{"compound": "monoclinic AsS3Sn", "space_group": "C2/m", "method": "TPSS", "electron effective mass m* [mₑ]": 0.26}
{"compound": "tetragonal CGa2Nb6", "space_group": "I4/mmm", "method": "DFT (PBEsol)", "average volume per atom [Å³/atom]": 15.9}
{"compound": "orthorhombic AlPt2Sc2", "space_group": "Immm", "method": "DFT (PBEsol)", "remark": "without LO-TO splitting", "highest-frequency Γ mode without LO–TO splitting [1/cm]": 364}
{"compound": "NbCrMo4", "space_group": "Cmmm", "method": "DFT (r2SCAN)", "density of states within about 0.2 eV of the Fermi energy [states/eV per atom]": 0.538, "Hill-averaged shear modulus G_H [GPa]": 111.0, "VRH Young's modulus [GPa]": 290.0, "polycrystalline Poisson's ratio ν (Hill average)": 0.306, "longitudinal wave speed c_L in a polycrystal [km/s]": 6.451, "S-wave velocity of the polycrystalline material [km/s]": 3.408}
{"compound": "cubic CoNbO6Pb2", "space_group": "Fm-3m", "method": "RPA@r²SCAN", "E_f [eV atom⁻¹]": -1.77}
{"compound": "monoclinic CdCu2S2Se2Si", "space_group": "C2", "system": "+0.75% shear strain between [100] and [010]", "method": "r²SCAN+D4+SOC", "electron effective mass m* [mₑ]": 0.16}
{"compound": "Co2Si", "space_group": "Fm-3m", "method": "DFT (r2SCAN)", "magnetic moment per atom [μ_B/atom]": 0.31}
{"compound": "rhombohedral Co6Mo7", "space_group": "R-3m", "method": "hybrid DFT (HSE06)", "E_f [eV atom⁻¹]": 0.41}